compound	symmetry	theory	result
NbNi<sub>2</sub>Zn<sub>2</sub>	Cmmm, No. 65	r2SCAN	electrons per atom (filled shells, Nb 4d) 4.4; band centre from the Fermi level (filled shells, Nb 4d) -2.53 eV; electrons per atom (filled shells, Ni 3d) 8.9; band centre from the Fermi level (filled shells, Ni 3d) -2.06 eV; electrons per atom (filled shells, Zn 3d) 10; band centre from the Fermi level (filled shells, Zn 3d) -7.52 eV
CuAgGa2	R3m	r2SCAN	electrons per atom (filled shells, Cu 3d) 9.7; band centre from the Fermi level (filled shells, Cu 3d) -3.51 eV; electrons per atom (filled shells, Ag 4d) 9.8; band centre from the Fermi level (filled shells, Ag 4d) -5.45 eV; electrons per atom (filled shells, Ga 4s) 1.3; band centre from the Fermi level (filled shells, Ga 4s) -6.31 eV
La<sub>2</sub>AgSe	Cmcm, No. 63	r2SCAN+rVV10	absorption of a small sphere in water (400 to 700 nm) 32 μm²/μm³; absorption of a small sphere in water (700 to 1350 nm) 9.2 μm²/μm³
spinel CuCo<sub>2</sub>Se<sub>4</sub>	-	r2SCAN	shear modulus 38.1 GPa; Young's modulus 102 GPa; Poisson ratio 0.33; density 6.70 g/cm³; hydrostatic bulk modulus 102 GPa; universal anisotropy index 0.02